At the HSE level, Sb on the Bi site in MnBiSe2I [C2/m] (substituted fraction x = 1/6) (remark: not the ground state) shows a calculated widest gap near the Fermi level of 1.993 eV, a calculated gap between filled and empty levels of 1.993 eV, a net spin moment of the cell of 30 μB and a largest spin moment on one atom of 4.562 μB.
According to HISS, Na substituting for Ge in alpha-quartz GeO2 [P3121] (1 in 9) has a calculated widest gap near the Fermi level of 4.208 eV, a calculated gap between filled and empty levels of 4.208 eV, a net spin moment of the cell of 1 μB and a largest spin moment on one atom of 0.800 μB. Experiment gives undoped GeO2 (hexagonal, quartz type, P3121) a band gap of 6.6 eV.
According to revM11, Se on the Te site (site 1 of 2) in Zn4STe3 [Amm2] (substituted fraction x = 1/12) has a calculated widest gap near the Fermi level of 5.972 eV and a calculated gap between filled and empty levels of 5.972 eV.
At the DD-PBE0 level, HfTiGe2O8 [Pm] shows a calculated widest gap near the Fermi level of 3.926 eV and a calculated gap between filled and empty levels of 3.926 eV.